First-principles data

Q: What does DFT-HSE06 give for the (001) face of CdGe2O6Sn (C2/c) (slab thickness = 10.5 Å)?
A: The ionization energy is 6.19 eV.